compound & space group & method & result \\
\hline
La$_4$Al & C2/m & r2SCAN & elastic constant C$_{44}$ 31.2 GPa; elastic constant C$_{55}$ 13.5 GPa; elastic constant C$_{66}$ 13.6 GPa; elastic constant C$_{15}$ 6.9 GPa; elastic constant C$_{25}$ -3.8 GPa; elastic constant C$_{35}$ -9.8 GPa \\
Bi$_4$B$_6$O$_{15}$ & C2/c & r2SCAN shifted to the HSE06 gap+SOC & direct absorption edge (α = 1 μm⁻¹) 4.06 eV; calculated absorption threshold measured from the band-gap energy 0.04 eV; direct absorption edge (α = 10 μm⁻¹) 4.23 eV; 589 nm absorption coefficient due to k-conserving transitions 0.00 per μm; theoretical maximum power conversion efficiency of a 0.5 μm thick solar cell from direct absorption 0.0 % \\